First-principles data

| formula | system | method | remark | result |
|---|---|---|---|---|
| R-3m KTbS$_2$(10-14)/F-43m CdSe(110) interface | - | r2SCAN+rVV10 with HSE06 band edges | 4f levels left out | valence band offset (film relative to the substrate) -0.35 eV; conduction band offset (film relative to the substrate) 1.40 eV |
| I4/mmm In(110) on P-3m1 La2O2Se(01-11) | - | r2SCAN+rVV10 with HSE06 band edges | this method failed a lab check: a barrier's change between two metals on one substrate | n-type SBH 1.40 eV; p-type SBH 1.86 eV |
| Fm-3m CaF$_2$(111) with a Pm-3m Ti$_3$InN(111) overlayer | - | r2SCAN+rVV10 | - | minimum interfacial distance 2.10 Å; interfacial dipole shift 2.02 eV |
| Cr/GaN(10-10) stack | - | r²SCAN | - | areal energy density of the interface 2.47 J/m^2 |
| O interstitial at the ZrSi$_2$(010)/Si(001) interface | 1.69×10¹⁴ cm⁻² | HSE06 | the contact is strongly strained; an idealized interface; the same calculation in r2SCAN failed its lab check | energy difference, interstitial in the Si interior minus principal interface site 0.17 eV; E(interstitial at interface) − E(main interface site) 0.00 eV; energy change on moving from the main interface site to an interstitial site in the interior of ZrSi$_2$ 1.00 eV |
| LaPt$_5$/6H-SiC(000-1) stack | - | r²SCAN | - | areal energy density of the interface 0.55 J/m^2 |
| F-43m NiMnSb(100) with a Pa-3 PdSb$_2$(100) overlayer | - | r2SCAN+rVV10 | - | interface separation energy 2.07 J/m^2; minimum interfacial distance 2.45 Å; Φ(film) − Φ(substrate) 0.69 eV |
| Pm-3m FeCo(110) with a Fm-3m SrF$_2$(110) overlayer | - | r2SCAN+rVV10 | an idealized interface; this method failed its lab check | high-frequency (clamped-ion) inverse interface capacitance -0.3 m²/F; excess equivalent oxide thickness Δt$_{eq}$ at fixed ionic positions -0.1 Å |
| ReSi/Si(001) stack | - | r2SCAN with HSE06 band edges | this method failed its lab check | n-type SBH 0.66 eV; p-type SBH 0.46 eV |
| MgSiO$_3$ gate dielectric on 4H-SiC | - | dielectric-dependent PBE0 | a learned potential made the glass | calculated band-gap energy of the gate insulator 7.861 eV |
| Fm-3m Mg2Sn(111) on Pm-3m CsCl(110) | - | r2SCAN+rVV10 | - | interface separation energy 0.46 J/m^2; minimum interfacial distance 2.51 Å; interfacial dipole shift 1.67 eV |
| Ni(001) on Zr-ended SrZrO3(101) (orthorhombic perovskite structure) | - | r2SCAN+rVV10 | this method failed a lab check: a work of adhesion's change between two substrates | work of interfacial separation per unit area 1.64 J/m^2; work of adhesion (limited to the metal's work of cohesion) 1.64 J/m^2; θ$_c$ 116 ° |
| bilayer with WSeTe on top of PtSe$_2$ | - | HSE06 with r2SCAN's spin-orbit shift | - | calculated band gap of the bottom layer 1.741 eV; calculated band gap of the top layer 1.493 eV |
| P6$_3$/mmc Nb$_2$AlC(0001) on P6$_3$/mmc InSe(0001) | - | r2SCAN+rVV10 with HSE06 band edges | this method failed a lab check: a barrier's change between two metals on one substrate | n-type SBH 0.56 eV; p-type SBH 0.56 eV |
| Fm-3m TaN(100) on P21 HfZrO4(001) [ferroelectric hafnia (100)] | - | r2SCAN+rVV10 | this method failed a lab check: work of separation | interface separation energy 2.53 J/m^2 |
| Pbcn Mo$_2$C(010) on I4/mmm Ba$_2$ZrO$_4$(110) | - | r2SCAN+rVV10 with HSE06 band edges | this method failed a lab check: a barrier's change between two metals on one substrate | n-type SBH 1.07 eV; p-type SBH 3.54 eV |
| Pnma PbCl$_2$(100) with a P4/mmm Sr$_2$Nb$_5$O$_9$(001) overlayer | - | r2SCAN+rVV10 | - | minimum interfacial distance 2.80 Å; interfacial dipole shift -2.19 eV |
| Pm-3m NiAl(111) on P-3c1 Mg$_4$Nb$_2$O$_9$(0001) | - | r2SCAN+rVV10 with HSE06 band edges | this method failed a lab check: a barrier's change between two metals on one substrate | n-type SBH 0.48 eV; p-type SBH 4.76 eV |
| Pd(111) on CaO(110) (rock salt structure) | - | r2SCAN+rVV10 | this method failed a lab check: a work of adhesion's change between two substrates | work of interfacial separation per unit area 1.78 J/m^2; work of adhesion (limited to the metal's work of cohesion) 1.78 J/m^2; θ$_c$ 93 ° |
| interfacial boron impurity on silicon lattice sites, IrSi(001) on Si(111) | 1.3×10¹⁴ cm⁻² | r²SCAN | another sort of site lies lower; the contact is strongly strained; an idealized interface; this method failed its lab check | energy change on moving from the main interface site to an interstitial site in the interior of IrSi -0.17 eV; ΔE (substituting for Si in bulk IrSi, relative to the main interface site) 1.51 eV |
| ErSi/InAlAs$_2$(110) stack | - | r²SCAN | - | areal energy density of the interface 0.31 J/m^2 |
| Mo$_2$B/GaN(10-10) stack | - | r2SCAN with HSE06 band edges | this method failed its lab check | n-type SBH 0.81 eV; p-type SBH 2.35 eV |
| P63/mmc CuAlO2(10-10) on Amm2 BaTiO3(100) | - | r2SCAN+rVV10 with HSE06 band edges | - | valence band offset (film relative to the substrate) 1.86 eV; conduction band offset (film relative to the substrate) 1.85 eV |
| Fm-3m ErAs(100) on F-43m GaP(100) | - | r2SCAN+rVV10 with HSE06 band edges | this method failed a lab check: a barrier's change between two metals on one substrate; 4f levels left out | n-type SBH 1.56 eV; p-type SBH 0.66 eV |
| interface between Al$_3$Sc(111) and MoSi$_2$(001) | - | r2SCAN+rVV10 | - | work of interfacial separation per unit area 2.67 J/m^2; work of adhesion (limited to the metal's work of cohesion) 2.67 J/m^2; θ$_c$ 39 °; interfacial distance 2.11 Å |
| Pnma LaYO$_3$(100)/Fddd Ag$_2$SeO$_4$(011) interface | - | r2SCAN+rVV10 with HSE06 band edges | - | valence band offset (film relative to the substrate) 0.38 eV; conduction band offset (film relative to the substrate) 4.70 eV |
| ZrO$_2$ covered by crystalline W$_3$V | - | r²SCAN | a learned potential made the glass | separated-electrode WF 4.835 eV; ideal work of separation with unrelaxed surfaces 3.023 J/m^2 |
| YNi/Si(111) stack | - | r2SCAN with HSE06 band edges | this method failed its lab check | n-type SBH 0.44 eV; p-type SBH 0.68 eV |
| I-42d AgAlSe$_2$(103) with a Pnma SnS(100) overlayer | - | r2SCAN+rVV10 | - | interface separation energy 0.33 J/m^2; minimum interfacial distance 2.67 Å; interfacial dipole shift -0.68 eV |
| Pnma SrGd$_2$O$_4$(100) with a P2/c GdTaO$_4$(010) overlayer | - | r2SCAN+rVV10 | - | interface separation energy 0.93 J/m^2; minimum interfacial distance 1.94 Å; interfacial dipole shift 1.94 eV |
| AlPO$_4$ gate dielectric on GaN | - | dielectric-dependent PBE0 | a learned potential made the glass | calculated band-gap energy of the gate insulator 9.065 eV |
| Nb on Ga2AsP(110) | - | r²SCAN | - | areal energy density of the interface 0.13 J/m^2 |